First-principles data

r²SCAN run on CuRu2S2Cl (I4/mmm) finished: formation energy = -0.5 eV atom⁻¹